Calculated properties

reaction Mo(CH2CHCH2)Cp(CO)* → Mo(CH2CHCH2)(CO)* + (Cp)* on Mo(111) by harmonic transition-state theory on RPBE//rev-vdW-DF2 (remark: DFT didn't follow the whole path) → log10 of the forward rate constant in s⁻¹ (200 °C) 10.2, log10 of the forward rate constant in s⁻¹ (300 °C) 10.8, log10 of the forward rate constant in s⁻¹ (400 °C) 11.3, log10 of the backward rate constant in s⁻¹ (300 °C, per site at unit coverages) 2.7
reaction Ru(EtCp)(dmpd)* → Ru(cyclo[C(CHCH3)CHCHCHCH])(dmpd)* + H* on Ru(0001) precovered with 5.0 O per nm², 1.59 nm² cell, dmpd: 2,4-dimethylpentadienyl by harmonic transition-state theory on rev-vdW-DF2 (remark: this method missed its lab check on clean surfaces' barriers; the barrier may be too high, as the path starts above the reactants' lowest state; may be too fast, as any rise to the separated fragments isn't counted) → log10 of the forward rate constant in s⁻¹ (200 °C) 6.3, log10 of the forward rate constant in s⁻¹ (300 °C) 7.3, log10 of the forward rate constant in s⁻¹ (400 °C) 8.1